optB88-vdW//rev-vdW-DF2 predicts that Si2H6* dissociation to 2 SiH3* on the Mo(110) surface covered with 4.5 N(CH3)2 per nm² (1.12 nm² surface supercell) (remark: not checked against measurements; it may split as it lands; the layer rearranges into a higher form than its reference, and a lower one may exist) has a reaction energy for separately adsorbed reactants and products of -2.47 eV.
RPBE//rev-vdW-DF2 gives cleavage of fluorine from surface-bound CCCHCCF2, with CCCHCCF and F both staying adsorbed, on θ-CuAl2(001) terminated by aluminum (remark: not checked against measurements) a reaction energy for separately adsorbed reactants and products of -2.20 eV.